Calculated properties

Crystal & Space group & Case & Method & Remark & Result \\
\hline
HfTiFe2Ir2Ga2 & P-4m2 & neutral Hf-on-Fe antisite, 32-atom cell & BEEF-vdW & - & D(E) averaged from about 0.4 eV below to about 0.4 eV above E$_{F}$ 0.383 states/eV per atom; spin polarization near the Fermi level 34.32 %; net spin magnetisation per cell 2.042 μB; maximum spin magnetic moment on a single atom 0.398 μB \\
La$_{3}$ScZn$_{4}$ & P4/mmm, #123 & - & TM & - & D(E) averaged from about 0.4 eV below to about 0.4 eV above E$_{F}$ 0.980 states/eV per atom \\
HfMo$_{3}$Se$_{2}$Te$_{6}$ & P3m1, #156 & Cl substituting for Te (ClTe) (site 5 of 6), 1 out of 24 & r²SCAN+rVV10 & - & D(E) averaged from about 0.4 eV below to about 0.4 eV above E$_{F}$ 0.325 states/eV per atom \\
MnFe$_{5}$Ni & I4mm, #107 & - & GGA-PBEsol & doubtful & D(E) averaged from about 0.4 eV below to about 0.4 eV above E$_{F}$ 1.135 states/eV per atom; spin polarization near the Fermi level -2.04 %; maximum spin magnetic moment on a single atom 2.348 μB \\
MnAu$_{9}$Ag$_{2}$ & P4/mmm, #123 & - & vdW-DF-C09 & not the ground state & D(E) averaged from about 0.4 eV below to about 0.4 eV above E$_{F}$ 0.353 states/eV per atom; spin polarization near the Fermi level -21.98 %; maximum spin magnetic moment on a single atom 4.187 μB \\
TaW5Mo2 & Pbam & neutral W-on-Mo antisite, 32-atom cell & r²SCAN & - & D(E) averaged from about 0.4 eV below to about 0.4 eV above E$_{F}$ 0.412 states/eV per atom \\
In$_{3}$NAsSb & Imm2, #44 & P substituting for N (PN), 1 out of 5 & r²SCAN+SOC & - & D(E) averaged from about 0.4 eV below to about 0.4 eV above E$_{F}$ 0.144 states/eV per atom \\
MgPtIn$_{4}$ & I4/mcm, #140 & - & HSEsol & - & D(E) averaged from about 0.4 eV below to about 0.4 eV above E$_{F}$ 0.330 states/eV per atom \\
Ti$_{2}$HfNb$_{2}$C$_{5}$ & R3m, #160 & neutral Nb-on-Ti antisite (NbTi) (site 2 of 2), 40-atom simulation cell & r²SCAN & - & D(E) averaged from about 0.4 eV below to about 0.4 eV above E$_{F}$ 0.265 states/eV per atom \\
tetragonal Ba$_2$MoO$_6$Ti & I4/mmm & neutral vacancy on the barium sublattice ($\mathrm{V_{Ba}}$), 30-atom supercell & HSE & - & D(E) averaged from about 0.4 eV below to about 0.4 eV above E$_{F}$ 0.255 states/eV per atom \\
Ti$_{6}$PdSn & Pm$\bar{3}$, #200 & W substituting for Ti (WTi), 1 out of 24 & GGA-PBEsol & - & D(E) averaged from about 0.4 eV below to about 0.4 eV above E$_{F}$ 1.124 states/eV per atom \\
Ca$_{2}$Mg$_{3}$La & P4/mmm, #123 & Sr substituting for La (SrLa), 1 out of 4 & GGA-PBEsol & - & D(E) averaged from about 0.4 eV below to about 0.4 eV above E$_{F}$ 0.941 states/eV per atom \\
Ti3VC2P2 & P3m1 & - & DFT-LDA & - & D(E) averaged from about 0.4 eV below to about 0.4 eV above E$_{F}$ 0.477 states/eV per atom \\
LaYOs$_{4}$ & F$\bar{4}$3m, #216 & neutral vacant La site (VLa), 48-atom simulation cell & HSE & - & D(E) averaged from about 0.4 eV below to about 0.4 eV above E$_{F}$ 0.811 states/eV per atom \\
YMn4Si2 & Cmmm & neutral Mn-on-Si antisite, 28-atom cell & HSE & - & D(E) averaged from about 0.4 eV below to about 0.4 eV above E$_{F}$ 0.394 states/eV per atom \\
Ti$_{5}$Ge$_{2}$Bi & Fmmm, #69 & As substituting for Ge (AsGe), 1 out of 8 & HSE & - & D(E) averaged from about 0.4 eV below to about 0.4 eV above E$_{F}$ 0.659 states/eV per atom \\
Ca$_{4}$AuGa$_{3}$ & Pmm2, #25 & Pt substituting for Au (PtAu), 1 out of 4 & r²SCAN & - & D(E) averaged from about 0.4 eV below to about 0.4 eV above E$_{F}$ 0.613 states/eV per atom \\
CrPt12Sn3 & P4/mmm & - & OFR2 & - & D(E) averaged from about 0.4 eV below to about 0.4 eV above E$_{F}$ 0.644 states/eV per atom; spin polarization near the Fermi level 38.19 %; maximum spin magnetic moment on a single atom 2.997 μB \\
B11 TiAg & P4/nmm & Cu substituting for Ag, 1 in 16 & r²SCAN & - & D(E) averaged from about 0.4 eV below to about 0.4 eV above E$_{F}$ 0.513 states/eV per atom \\
Mo & - & substitutional Sr dopant (SrMo), 6.25% Sr-doped & GGA-PBEsol & - & D(E) averaged from about 0.4 eV below to about 0.4 eV above E$_{F}$ 0.640 states/eV per atom \\
Zr3Fe & P4/mmm & Mn substituting for Fe, 1 in 8 & GGA-PBEsol & - & D(E) averaged from about 0.4 eV below to about 0.4 eV above E$_{F}$ 1.143 states/eV per atom; spin polarization near the Fermi level 1.64 %; net spin magnetisation per cell 2.714 μB; maximum spin magnetic moment on a single atom 0.734 μB \\
SrZn$_{4}$Si$_{3}$ & P4/mmm, #123 & neutral vacant Zn site (VZn), 32-atom simulation cell & r²SCAN & - & D(E) averaged from about 0.4 eV below to about 0.4 eV above E$_{F}$ 0.232 states/eV per atom \\
ZrAsS & C2/m, #12 & neutral interstitial N (N$_{\mathrm{i}}$), 30-atom simulation cell & r²SCAN & - & D(E) averaged from about 0.4 eV below to about 0.4 eV above E$_{F}$ 0.120 states/eV per atom \\
Zr$_{3}$TiVGe$_{3}$ & P$\bar{3}$1m, #162 & Sb substituting for Ge (Sb$_{\mathrm{Ge}}$), 1 out of 12 & r²SCAN & - & D(E) averaged from about 0.4 eV below to about 0.4 eV above E$_{F}$ 0.561 states/eV per atom \\